| crystal | space group | system | method | mean radial shift ⟨Δr⟩ of the defect's first neighbours (negative if inward) [Å] | maximum host-atom displacement Δr_max [Å] |
|---|---|---|---|---|---|
| In3AlP4 | P-4m2 | neutral P-on-In antisite (site 1 of 2), 32-atom cell | GGA-PBEsol | -0.122 | 0.124 |
| monoclinic indium gallium aluminum oxide InGaAl2O6 | Cm | point defect V_{Al}[0] (site 2 of 2), 30-atom cell | DFT-LDA | 0.185 | 0.404 |